DFT results

An F atom (in F5W; bonded to W) of the adsorbed product of the step WF6 → WF5* + F* on bare Ru(0001) (coverage 0.99 per nm²) was studied in r2SCAN+rVV10 (remark: the product may have lower forms), where its F-W bond distance equals 1.85 Å and its height above the topmost non-hydrogen atom of the adsorbate-free surface equals 3.5 Å.
the loss of one Cl atom from adsorbed AlH₃Cl to the Ir(111) surface, leaving AlH₃* and Cl* was studied in r2SCAN+rVV10//rev-vdW-DF2 (remark: the same calculation in rev-vdW-DF2 missed its lab check; a bond is so stretched that an adsorbate may be little more than its pieces; the barrier may be far too high, as the path may not begin at the reactant's lowest pose), where its ETS − EIS, with the adsorbed reactant as initial state equals 1.46 eV.